substitutional B at the Ge dangling-bond position (2 Ge + 1 O back bonds) near HfO$_{2}$/Ge(001), interface 2 (lower Ge(001) face in contact with HfO$_{2}$), 0.3 Å into the Ge
functional: TASK
remark: one site in one model; one charge is only metastable; the same calculation in HSE06 missed its lab check
thermodynamic charge-state transition energy (0/-1) from the top of the germanium valence band: 2.37 eV
thermodynamic charge-state transition energy (0/-2) from the top of the germanium valence band: 1.66 eV
thermodynamic charge-state transition energy (-1/-2) from the top of the germanium valence band: 0.95 eV

normal Ge–Ge bond plus 2 extra H atoms near the interface of GeO$_{2}$ with Ge(001) (model 2), in the germanium, 0.0 Å away from interface 1
functional: HISS
remark: one site in one model; one charge is only metastable; the passivant doesn't stay bonded at the defect; the defect moves or rebonds away from this site; the same calculation in HSE06 missed its lab check
thermodynamic charge-state transition energy (+1/0) from the top of the germanium valence band: -0.20 eV

interstitial oxygen near the Al$_{2}$O$_{3}$/Ge(001) heterointerface, 0.5 Å into the Ge from interface 2, the lower (001) face of Ge against Al2O3, bonded to 3 Ge at charge 0, bonded to 1 Al + 2 Ge at charge -2
functional: HSE
remark: one site in one model; one charge is only metastable; includes a wider rearrangement of the stack; the defect moves or rebonds away from this site; not converged with the cell's size; its depth differs with its charge; this method missed its lab check
thermodynamic charge-state transition energy (0/-2) from the top of the germanium valence band: 0.85 eV
(0/-2) charge transition level below the CBM of Ge: -0.18 eV
thermodynamic charge-state transition energy (0/-2) measured from the valence band top of amorphous Al$_{2}$O$_{3}$: 3.10 eV
trap level (0/-2) below E$_{C}$ of a-Al$_{2}$O$_{3}$: 2.34 eV
thermodynamic charge-state transition energy (-1/-2) from the top of the germanium valence band: 0.83 eV
(-1/-2) charge transition level below the CBM of Ge: -0.16 eV

vacant Ge site near the boundary between SiO$_{2}$ and a Ge(001) substrate, depth 4.9 Å in Ge (interface 1), site coordinated by 4 Ge
functional: TASK
remark: one site in one model; not converged with the cell's size; the same calculation in HSE06 missed its lab check
thermodynamic charge-state transition energy (-1/-2) from the top of the germanium valence band: 0.30 eV
thermodynamic charge-state transition energy (-2/-3) from the top of the germanium valence band: 0.68 eV

interstitial H near the interface of pseudomorphic Ge on Si(001), 6.8 Å into Si from interface 1, 2 Si bonds at q = +1, 1 Si bonds at q = -1
functional: r²SCAN
remark: one site in one model; one charge is only metastable; the same calculation in HSE06 missed its lab check
thermodynamic charge-state transition energy (+1/0) from the top of the germanium valence band: -0.28 eV
thermodynamic charge-state transition energy (+1/-1) from the top of the germanium valence band: -0.36 eV
thermodynamic charge-state transition energy (0/-1) from the top of the germanium valence band: -0.43 eV